CuAgSr$_{4}$O$_{8}$ (space group C2/m, no. 12), -4.5% biaxial strain in the (001) plane | DFT (PBE) | longest O–neighbour distance in the first coordination sphere 2.100 Å | strain component in the direction normal to (001) 3.310 %
CrNaO$_{2}$ (space group C2/m, no. 12), at 4 GPa | DFT (PBEsol) | longest O–neighbour distance in the first coordination sphere 1.992 Å | relative change in volume ΔV/V$_{0}$ -2.850 %
Ba$_{3}$B$_{6}$Ge$_{2}$O$_{16}$ (space group P$\bar{1}$, no. 2), -1% biaxial strain in the (001) plane | DFT (PBEsol) | longest O–neighbour distance in the first coordination sphere 1.505 Å | strain component in the direction normal to (001) 0.539 %
Ti$_{3}$WO$_{8}$ (space group C222, no. 21), +3% biaxial strain in the (010) plane | DFT (PBEsol) | longest O–neighbour distance in the first coordination sphere 2.079 Å | strain component in the direction normal to (010) -4.511 %